Computed values

AFQMC predicts that rhombohedral CuBiS2 (space group #166) has a cohesive energy per atom of 3.325 eV/atom. AFQMC gives K2InH5 (space group P4/mmm) a cohesive energy per atom of 2.090 eV/atom. AFQMC gives rhombohedral TlHCl2 (space group #166) a cohesive energy per atom of 2.633 eV/atom. AFQMC gives orthorhombic GeS (space group #31) a cohesive energy per atom of 3.647 eV/atom. Experiment gives GeS (Pnma) a cohesive energy of 715 kJ/mol, or 3.71 eV per atom (heats of formation). AFQMC gives tetragonal MgTeO4 (space group #82) a cohesive energy per atom of 4.042 eV/atom. AFQMC gives triclinic AlClIBr (space group #1) a cohesive energy per atom of 3.235 eV/atom. AFQMC gives fluorite-type SrF2 (initially fluorite-type) a cohesive energy per atom of 5.369 eV/atom. In experiments on SrF2 (Fm-3m), the cohesive energy is 5.324 eV per atom.